Simulation summary

crystal, space group, functional, result
NaAuF5, "P-1, no. 2", r2SCAN meta-GGA, average Na Bader charge 0.92 e; average Au Bader charge 1.88 e; average F Bader charge -0.56 e
Sr2MnPt3Ge4, "P-4m2, no. 115", r2SCAN meta-GGA, average Sr Bader charge 1.42 e; average Mn Bader charge 0.62 e; average Pt Bader charge -1.18 e; average Ge Bader charge 0.03 e